First-principles data

[PBE+D3(BJ)] MoSeTe (#186), +1.6% (0001) biaxial strain, out-of-plane dimension fixed: E(ε) − E(0) = 6.022 meV per atom, average in-plane stress (tensile positive) = 2.895 GPa
[GGA-PBEsol] t-zirconium(IV) oxide, +1.5% strain along [110], no Poisson relaxation: E(ε) − E(0) = 3.452 meV per atom, stress along the uniaxial loading direction (positive for tension) = 6.750 GPa
[PET-OMat-S (machine-learned potential)] Cd2SSe (R-3m), -1.6% biaxial strain in the (0001) plane: E(ε) − E(0) = 4.181 meV per atom, average in-plane stress (tensile positive) = -1.919 GPa
[EAM (force field)] γ-CuTi-type AgTi, +1.5% (001) biaxial strain, out-of-plane dimension fixed: E(ε) − E(0) = 4.687 meV per atom, average in-plane stress (tensile positive) = 2.663 GPa
[GGA-PBE] NbTaW2 (#10), (001) biaxial strain, ε = -0.8% (remark: doubtful): E(ε) − E(0) = 2.073 meV per atom
[GGA-PBE] AsGaMo6 (#200), +2% (001) biaxial strain, out-of-plane dimension fixed: E(ε) − E(0) = 19.00 meV per atom, average in-plane stress (tensile positive) = 9.851 GPa
[GGA-PBEsol] HfO8Ti3 (#65), (001) biaxial strain, ε = -1%: E(ε) − E(0) = 2.811 meV per atom, average in-plane stress (tensile positive) = -3.852 GPa
[PET-MAD-S 1.6 (machine-learned potential)] 6H-ZnSe (P63mc), +3% uniaxial strain along [1-100]: E(ε) − E(0) = 4.869 meV per atom, stress along the uniaxial loading direction (positive for tension) = 2.341 GPa
[LDA] TaWCN (Cm), +4.5% uniaxial strain along [010] (remark: doubtful: it includes the strain energy of another functional's geometry): E(ε) − E(0) = 44.92 meV per atom
[MACE-MPA-0 (machine-learned potential)] O6SnSr2Zr (#87), (100) biaxial strain, ε = -1.6%: E(ε) − E(0) = 6.697 meV per atom, average in-plane stress (tensile positive) = -4.898 GPa
[PET-OMat-S (machine-learned potential)] La2PbS6Sn (#14), -3.6% strain along [100], no Poisson relaxation: E(ε) − E(0) = 7.803 meV per atom, stress along the uniaxial loading direction (positive for tension) = -2.720 GPa
[PET-OMat-S (machine-learned potential)] Co (Fm-3m), -1.5% uniaxial strain along [110]: E(ε) − E(0) = 2.085 meV per atom, stress along the uniaxial loading direction (positive for tension) = -4.185 GPa
[GGA-PBEsol] alpha-germanium(II) telluride, (0001) biaxial strain, ε = +1.5%: E(ε) − E(0) = 3.472 meV per atom, average in-plane stress (tensile positive) = 1.444 GPa
[GGA-PBE] NiAs-type molybdenum mononitride, uniaxial strain ε = +2% along [1-100]: E(ε) − E(0) = 5.361 meV per atom, stress along the uniaxial loading direction (positive for tension) = 8.860 GPa
[GGA-PBEsol] O9Sn2Sr3Zr (#65), +2% (010) biaxial strain, out-of-plane dimension fixed: E(ε) − E(0) = 11.49 meV per atom, average in-plane stress (tensile positive) = 6.781 GPa
[PET-MAD-S 1.6 (machine-learned potential)] ZrTi3Si8 (Amm2), +0.75% uniaxial strain along [100]: E(ε) − E(0) = 0.557 meV per atom, stress along the uniaxial loading direction (positive for tension) = 1.619 GPa
[PET-OMat-S (machine-learned potential)] ZnSiS3 (R3c), -1% uniaxial strain along [0001]: E(ε) − E(0) = 0.570 meV per atom, stress along the uniaxial loading direction (positive for tension) = -1.087 GPa
[r²SCAN] K2NaAlF6 (dipotassium sodium aluminum hexafluoride) (#225), (111) biaxial strain, ε = -2.25%: E(ε) − E(0) = 4.631 meV per atom, average in-plane stress (tensile positive) = -2.565 GPa
[PET-OMat-S (machine-learned potential)] Au3Co3Sn2 (#187), (0001) biaxial strain, ε = +3%: E(ε) − E(0) = 9.314 meV per atom, average in-plane stress (tensile positive) = 2.812 GPa
[MACE-MPA-0 (machine-learned potential)] Cd2InGa3O8 (R-3m), +2.4% biaxial strain in the (0001) plane: E(ε) − E(0) = 10.68 meV per atom, average in-plane stress (tensile positive) = 5.558 GPa
[MACE-MPA-0 (machine-learned potential)] zinc aluminate spinel (#227), +3% (001) biaxial strain, out-of-plane dimension fixed: E(ε) − E(0) = 21.48 meV per atom, average in-plane stress (tensile positive) = 10.90 GPa
[GGA-PBEsol] ReO3-type tungstia, uniaxial strain ε = +0.8% along [001]: E(ε) − E(0) = 1.595 meV per atom, stress along the uniaxial loading direction (positive for tension) = 4.966 GPa
[PET-OMat-S (machine-learned potential)] C4Ta5Ti3 (#156), -3% (0001) biaxial strain, out-of-plane dimension fixed: E(ε) − E(0) = 41.53 meV per atom, average in-plane stress (tensile positive) = -17.67 GPa
[GGA-PBEsol] Al2PSb (#115), shear strain of +1.2% between the [110] and [001] directions: E(ε) − E(0) = 0.490 meV per atom, shearing stress (τ) = 0.537 GPa
[MACE-MPA-0+D3(BJ) (machine-learned potential)] La2NbO8Ta (#3), uniaxial strain ε = +0.5% along [001]: E(ε) − E(0) = 0.157 meV per atom, stress along the uniaxial loading direction (positive for tension) = 0.757 GPa
[MACE-MPA-0 (machine-learned potential)] K4SnO4 (potassium orthostannate) (#2), (001) biaxial strain, ε = -1%: E(ε) − E(0) = 0.685 meV per atom, average in-plane stress (tensile positive) = -0.521 GPa
[SevenNet-0 (machine-learned potential)] Ag2MgS4Si (#82), (001) biaxial strain, ε = +3%: E(ε) − E(0) = 5.500 meV per atom, average in-plane stress (tensile positive) = 1.324 GPa
[PET-MAD-S 1.6 (machine-learned potential)] N5Nb4Ta (#38), (001) biaxial strain, ε = -1.6%: E(ε) − E(0) = 11.22 meV per atom, average in-plane stress (tensile positive) = -10.46 GPa
[LDA] AuCuSn2 (P3m1), -2% uniaxial strain along [0001] (remark: doubtful): E(ε) − E(0) = 4.410 meV per atom
[rigid-ion Morse (force field)] Ge3O8Sn (#65), uniaxial strain ε = -2.4% along [010]: E(ε) − E(0) = 8.842 meV per atom, stress along the uniaxial loading direction (positive for tension) = -12.07 GPa
[BLYP] GeSeSn2Te2 (#164), (0001) biaxial strain, ε = +1.6% (remark: doubtful): E(ε) − E(0) = 3.319 meV per atom
[rigid-ion Morse (force field)] CoNiO2 (#166), +2.25% (0001) biaxial strain, out-of-plane dimension fixed: E(ε) − E(0) = 5.986 meV per atom, average in-plane stress (tensile positive) = 3.052 GPa